Computed values

According to r2SCAN meta-GGA, Ti4FeC2N3 (space group R3m, no. 160) has a volume of 9.4 Å³/atom.